DFT results

[HSE] Au₃Ag₂ (P4/m), (110) surface, film thickness 13.5 Å: work function = 4.39 eV
[GGA-PBEsol] CrAsTe (Pca2₁), (100) surface, film thickness 12.6 Å: net moment = 1.00 μB per atom
[DFT-LDA] Y₂FeAl₂Ga₄ (I4/mmm) (remark: doubtful: it includes the strain energy of another functional's geometry): energy of mixing from Y2FeGa6 and Y2FeAl6 in the Fm-3m structure = 3.922 meV/atom
[GGA-PBEsol] Sc₆NiZn₅ (Cmmm), (010) surface, film thickness 6.9 Å: surface energy = 1.51 J/m²
[r²SCAN] Cu6InO8 (I4/mmm), P substituting for O, 1 in 16: density of states within about 0.4 eV of the Fermi level = 0.400 states/eV per atom
[SevenNet-l3i5 (machine-learned potential)] Y₄ScSb₅ (I4/m), (100) surface, film thickness 9.6 Å: surface energy = 0.79 J/m²
[HSE] Ca₃BSbO₃ (P6₃/mmc), Al substitutional on B (Al_B), 1 of 6 replaced: calculated widest gap near the Fermi level = 2.774 eV, calculated gap between filled and empty levels = 2.774 eV
[r²SCAN] Hf₃Ti₇Ga₃Sb₃ (P6̄2m), neutral Sb vacancy defect (Vac_Sb), 32 atoms per supercell, pure elements as reference: defect formation energy = 3.93 eV
[r²SCAN] lithium aluminum molybdate (P1̄), vanadium substitutional on Mo (site 1 of 2), 1 of 8 replaced: net spin moment of the cell = 1 μB, largest spin moment on one atom = 0.670 μB
[r²SCAN] TlMo₂O₂Cl₇ (P1̄): largest spin moment on one atom = 0.850 μB
[HSE] FeNi₂W (P4/mmm): density of states within about 0.4 eV of the Fermi level = 0.491 states/eV per atom
[HSE12s] PtPd₄Cu₄ (I4/mmm), neutral antisite Pt on the Cu sublattice (Pt_Cu), supercell size: 27 atoms: density of states within about 0.4 eV of the Fermi level = 0.455 states/eV per atom
[r²SCAN] SrMg₅In₂ (Immm): volume = 26.7 Å³ per atom
[GGA-PBEsol] Rb2Cu2HfTe4 (C2/m), As substituting for Te (3-fold site), 8.33% As: density of states within about 0.4 eV of the Fermi level = 0.181 states/eV per atom
[MACE-MPA-0 (machine-learned potential)] ScRu₂Ga₂ (P4/mbm), (100) surface, film thickness 3.5 Å: surface energy = 1.66 J/m²
[r2SCAN+SOC] NbRu₃Ge₂ (P4/mmm), (101) surface, film thickness 11.4 Å: density of states within about 0.2 eV of the Fermi level = 0.516 states/eV per atom
[r2SCAN+D3(BJ)] CaP₂O₄H₄ (C2/c), N substitutional on O (N_O) (2-fold site), 1 of 16 replaced: net spin moment of the cell = 1 μB, largest spin moment on one atom = 0.554 μB
[WC] titanium monosilicide (Cmmm), neutral Ti vacancy defect (Vac_Ti), supercell size: 32 atoms: density of states within about 0.4 eV of the Fermi level = 0.643 states/eV per atom
[r²SCAN] IrCoPbO₆ (P312): density of states within about 0.4 eV of the Fermi level = 0.592 states/eV per atom
[PET-OMat-S (machine-learned potential)] Sc₅AsTe₅ (C2/m), (100) surface, film thickness 6.0 Å: surface energy = 0.89 J/m²
[HSE] BaSi2 (P4332), Y substituting for Ba, 1 in 8: calculated widest gap near the Fermi level = 0.350 eV, calculated gap between filled and empty levels = 0.000 eV [experiment: undoped BaSi2 (orthorhombic BaSi2 type, Pnma): band gap 1.3 eV (300 K, indirect)]
[LAK] AgPb₂ClBr₄ (C2/m), Bi substitutional on Pb (Bi_Pb), 1 of 6 replaced (remark: doubtful: it includes the strain energy of another functional's geometry): substitution energy = 2.02 eV
[GGA-PBEsol] Au₃Ag₂In₂ (C2/m), (110) surface, film thickness 7.6 Å: surface energy = 0.96 J/m²
[AM05] Nb2TiVS2O6 (Amm2) (remark: doubtful: it includes the strain energy of another functional's geometry): energy of mixing from Nb2TiVO8 and Nb2TiVS8 in the Cmmm structure = 128.2 meV/atom